DFT results

CuRuCaSi2 (I-4m2), biaxial ε_∥ = -1%, (001) plane by OFR2 (remark: doubtful) -> elastic strain energy 1.818 meV per atom
Fe3GeO4 (I-42m), external pressure of 3 GPa by LDA+U (remark: not the ground state) -> DOS near E_F (about ±0.2 eV) 0.369 states/eV per atom, spin polarization near the Fermi level -100 %, largest atomic spin magnetic moment 3.842 μB
AuLaSeSO8 (P3m1) by SevenNet-l3i5 (machine-learned potential) (remark: without LO-TO splitting) -> highest optical phonon frequency at Γ 1043 cm^-1
Ru4Zr2HfGe4 (Immm) by PBEsol -> cell volume per atom 16.2 A^3/atom
Fe2Ni7 (P-62m), +2.4% biaxial strain in the (10-10) plane, other dimensions held by PET-OMat-S (machine-learned potential) -> elastic strain energy 15.97 meV per atom, ⟨σ_∥⟩ (tension positive) 9.073 GPa
Fe4IrGa5 (P4/mmm) by OFR2 -> DOS near E_F (about ±0.2 eV) 0.842 states/eV per atom, spin polarization near the Fermi level -64.60 %, largest atomic spin magnetic moment 1.011 μB
Fe2Tl6O5 (Cm), at the lattice parameters of K6Fe2O5 by HSE06 -> computed bandgap 0.96 eV
Y2IrPd3 (R-3m), at 12 GPa by PBEsol -> cell volume per atom 16.8 A^3/atom